Computed values

We ran PBEsol on Mg3Ni3As4 [P-43m] (remark: doubtful) and found that its density of states within about 0.2 eV of the Fermi energy is 0.516 states/eV per atom.